Calculated properties

With PET-MAD-S 1.6 (machine-learned potential), we obtain for MgCdScN in P2/m, No. 10 (1/1 superlattice) an average volume per atom of 17.9 Å^3/atom.